Computed values

HSE06 on r²SCAN geometries run on amorphous In-Ga oxide (In:Ga = 1:5), Ga atom (bonded to 4 O; 3.89 Å from the defect) at an O vacancy (charge 0; the missing O was bonded to 1 In and 2 Ga; nearest metals Ga at 1.4 Å, In at 1.7 Å, Ga at 2.6 Å, Ga at 3.5 Å and Ga at 3.5 Å) (remark: such values missed their lab check; a learned potential made the glass; includes a lasting rearrangement of the glass; the sign means little, as η is near 1) finished: ⁷¹Ga quadrupole coupling constant (C_Q) = 15.0 MHz
LAK on r²SCAN geometries run on Ga2O3 in the amorphous phase, Ga atom (bonded to 5 O; 3.68 Å from the defect) at interstitial H (charge -1; as H on metal; nearest metals Ga at 1.6 Å, Ga at 2.0 Å, Ga at 2.7 Å, Ga at 2.9 Å and Ga at 2.9 Å) (remark: such values missed their lab check; a learned potential made the glass; usually not the lowest form at this charge) finished: ⁷¹Ga quadrupole coupling constant (C_Q) = 5.3 MHz
LAK on r²SCAN geometries run on amorphous Ga-Zn-O with Ga:Zn = 5:1, Ga atom (with a share of the trapped electrons; neighbours O at 1.85, 1.91 and 1.97 Å; nearest metal Zn at 2.51 Å; 4.21 Å from the defect) at interstitial H (charge -1; as a hydroxyl; nearest metals Ga at 2.4 Å, Ga at 2.6 Å, Zn at 2.6 Å, Ga at 2.7 Å and Zn at 2.9 Å) (remark: such values missed their lab check; a learned potential made the glass; metals trap two of the electrons; includes a lasting rearrangement of the glass) finished: ⁷¹Ga quadrupole coupling constant (C_Q) = -28.8 MHz, quadrupole asymmetry parameter η = 0.48
LAK on r²SCAN geometries run on amorphous Ga-Zn oxide (Ga:Zn = 1:1), Ga atom (with a share of the trapped electrons; neighbours O at 1.80 and 1.90 Å; H at 2.14 Å; nearest metal Zn at 2.35 Å; 1.85 Å from the defect) at an O vacancy holding one H (charge -1; as H on metal; the missing O was bonded to 2 Ga and 1 Zn; nearest metals Ga at 1.8 Å, Ga at 1.8 Å, Zn at 2.4 Å, Zn at 3.0 Å and Zn at 3.3 Å) (remark: such values missed their lab check; a learned potential made the glass; metals trap two of the electrons; the sign means little, as η is near 1) finished: ⁷¹Ga quadrupole coupling constant (C_Q) = -51.8 MHz, quadrupole asymmetry parameter η = 0.95
LAK on r²SCAN geometries run on amorphous InGaZnO4 generated with a cooling rate of 270 K/ps, Ga atom (bonded to 4 O; 2.97 Å from the defect) at interstitial H (charge +1; as a hydroxyl; nearest metals Zn at 2.3 Å, Zn at 2.5 Å, Ga at 2.7 Å, Ga at 3.0 Å and In at 3.0 Å) (remark: such values missed their lab check; a learned potential made the glass) finished: ⁷¹Ga quadrupole coupling constant (C_Q) = 14.3 MHz
LAK on r²SCAN geometries run on amorphous mixed oxide of indium, gallium and zinc in the atomic proportions 1:4:1, Ga atom (bonded to 4 O; 3.28 Å from the defect) at interstitial H (charge -1; as H on metal; nearest metals Ga at 1.6 Å, Zn at 1.8 Å, Ga at 2.8 Å, Ga at 2.9 Å and Ga at 3.0 Å) (remark: such values missed their lab check; a learned potential made the glass; usually not the lowest form at this charge) finished: ⁷¹Ga quadrupole coupling constant (C_Q) = 18.7 MHz
HSE06 on r²SCAN geometries run on amorphous In-Ga-O with In:Ga = 2:1, Ga atom (bonded to 5 O; 3.12 Å from the defect) at an O vacancy holding one H (charge -1; as H on metal; the missing O was bonded to 1 In and 2 Ga; nearest metals Ga at 1.7 Å, Ga at 1.9 Å, In at 1.9 Å, In at 3.2 Å and In at 3.3 Å) (remark: such values missed their lab check; a learned potential made the glass; it may ionize in a larger cell; metals trap two of the electrons, and in HSE06 such forms are almost never as stable as charge +1) finished: ⁷¹Ga quadrupole coupling constant (C_Q) = 11.3 MHz
HSE06 on r²SCAN geometries run on amorphous mixed oxide of indium, gallium and zinc in the atomic proportions 2:3:1, Ga atom (neighbours O at 1.93, 2.01, 2.05, 2.09 and 2.28 Å; H at 1.54 Å; nearest metal Ga at 3.02 Å; 1.54 Å from the defect) at interstitial H (charge -1; as H on metal; nearest metals Ga at 1.5 Å, Ga at 2.5 Å, Ga at 2.7 Å, In at 2.9 Å and In at 3.2 Å) (remark: such values missed their lab check; a learned potential made the glass; usually not the lowest form at this charge) finished: ⁷¹Ga quadrupole coupling constant (C_Q) = -35.2 MHz, quadrupole asymmetry parameter η = 0.72
LAK on r²SCAN geometries run on amorphous Ga-Zn-O with Ga:Zn = 2:1, Ga atom (bonded to 4 O; 2.69 Å from the defect) at an O vacancy with one H 2.3 Å away (charge -1; as H on metal; the missing O was bonded to 2 Ga and 1 Zn; the metals nearest to the vacant site are Zn at 1.2 Å, Ga at 1.7 Å, Ga at 2.5 Å, Ga at 3.0 Å and Ga at 3.1 Å) (remark: such values missed their lab check; a learned potential made the glass; metals trap two of the electrons) finished: ⁷¹Ga quadrupole coupling constant (C_Q) = -16.0 MHz
HSE06 on r²SCAN geometries run on amorphous In-Ga oxide (In:Ga = 1:2), Ga atom (bonded to 4 O; to 5 O without the defect; 2.16 Å from the defect) at an O vacancy (charge +2; the missing O was bonded to 3 Ga; nearest metals Ga at 1.9 Å, Ga at 2.2 Å, Ga at 2.6 Å, In at 2.8 Å and Ga at 3.1 Å) (remark: such values missed their lab check; a learned potential made the glass; includes a lasting rearrangement of the glass; the sign means little, as η is near 1) finished: ⁷¹Ga quadrupole coupling constant (C_Q) = -23.0 MHz
r2SCAN run on amorphous mixed oxide of indium, gallium and zinc in the atomic proportions 1:3:2, Ga atom (bonded to 5 O; 3.63 Å from the defect) at an O vacancy with one H 2.1 Å away (charge -1; as H on metal; the missing O was bonded to 1 In, 1 Ga and 1 Zn; the metals nearest to the vacant site are Zn at 1.5 Å, Ga at 1.6 Å, In at 2.4 Å, Ga at 3.1 Å and Zn at 3.3 Å) (remark: such values missed their lab check; a learned potential made the glass; the structure isn't a minimum in HSE06; metals trap two of the electrons, and in HSE06 such forms are almost never as stable as charge +1) finished: ⁷¹Ga quadrupole coupling constant (C_Q) = -23.3 MHz, quadrupole asymmetry parameter η = 0.60
LAK on r²SCAN geometries run on amorphous mixed oxide of indium, gallium and zinc in the atomic proportions 3:2:1, Ga atom (bonded to 4 O; 3.40 Å from the defect) at an O vacancy holding two H (charge +2; as one H on metal and a hydroxyl; the missing O was bonded to 2 In and 1 Ga; nearest metals In at 2.0 Å, In at 2.1 Å, Ga at 2.8 Å, Ga at 3.0 Å and Ga at 3.4 Å) (remark: such values missed their lab check; a learned potential made the glass) finished: ⁷¹Ga quadrupole coupling constant (C_Q) = 20.0 MHz